DFT results

| Crystal | Space group | Case | Theory | Remark | Equilibrium activation energy of diffusion by Ti vacancies, from its most stable site (Ti-rich) [eV] | Equilibrium activation energy of diffusion by Ti vacancies, from its most stable site (N-rich) [eV] |
|---|---|---|---|---|---|---|
| Ti₂N | P4₂/mnm, #136 | dissolved Hf, Δμ_i ≤ 0 and vacancy E_f ≥ 0 as the only bounds on the rich limits, no limits from other compounds | DFT (r2SCAN) | this method missed its lab check | 6.14 | 3.94 |